Simulation summary

r2SCAN predicts that Hf₃ZrTi₅ in P6̄2m, #189 has a bulk elastic modulus of 102 GPa.
r2SCAN gives cubic strontium titanium trioxide a bulk elastic modulus of 190 GPa. As measured, it has a bulk modulus of 178.7 GPa (perovskite, isothermal).
r2SCAN+rVV10 predicts that BaMg3CrO4(PO4)2 in P-3 has a bulk elastic modulus of 67 GPa.
r2SCAN gives Ba₄CrGeS₈ in Pmc2₁, #26 a bulk elastic modulus of 36 GPa.
r2SCAN+rVV10 gives Cu₂InGaS₄ in I4̄, #82 a bulk elastic modulus of 83 GPa.
r2SCAN+U predicts that NiSiF6 in R-3 has a bulk elastic modulus of 44 GPa.
r2SCAN+rVV10 predicts that BaCd4Al12Se9S12 in Cm has a bulk elastic modulus of 34 GPa.
PBEsol gives Pt₄Al in P4/m, #83 a bulk elastic modulus of 261 GPa.
r2SCAN+rVV10 predicts that In₂Bi in P6₃/mmc, #194 has a bulk elastic modulus of 45 GPa.
r2SCAN gives Ti4TaC4 in I4/m a bulk elastic modulus of 227 GPa.
r2SCAN predicts that TiRe₃N₆ in P6₃/mcm, #193 has a bulk elastic modulus of 235 GPa.
r2SCAN predicts that ReCoP in Pnma has a bulk elastic modulus of 290 GPa.
r2SCAN predicts that SmMgCu in P6̄2m, #189 has a bulk elastic modulus of 59 GPa.
r2SCAN+U gives Li₂MnO₂ in Ibca, #73 a bulk elastic modulus of 86 GPa.
r2SCAN+rVV10 gives RaCu₂TiS₄ in P222₁, #17 a bulk elastic modulus of 45 GPa.
r2SCAN gives CaLu₂Hf₃N₆ in C2/m, #12 a bulk elastic modulus of 218 GPa.
r2SCAN+U gives ordered W₀.₅Mo₀.₅O₃ in P3, #143 a bulk elastic modulus of 114 GPa.
r2SCAN+U+rVV10 predicts that KCu₆O₈ in C2/m, #12 has a bulk elastic modulus of 49 GPa.
r2SCAN+U gives InMoO4 in Cmmm a bulk elastic modulus of 209 GPa.
r2SCAN predicts that Nb₂Co₂Sn in P4/mbm, #127 has a bulk elastic modulus of 177 GPa.
r2SCAN gives FeB2 in Pmmn a bulk elastic modulus of 278 GPa.
r2SCAN+rVV10 gives CsSc₁₃Ti₆S₃₂ in P2/m, #10 a bulk elastic modulus of 23 GPa.
r2SCAN predicts that Ti₃Sn₉O₁₆ in C222, #21 has a bulk elastic modulus of 71 GPa.
r2SCAN gives ordered Ta₇Te₃.₅Se₉.₅ in R3, #146 a bulk elastic modulus of 53 GPa.